## bcc gold, Zn_{Au}, 1 in 54
HSE06 results
substitution energy: -0.56 eV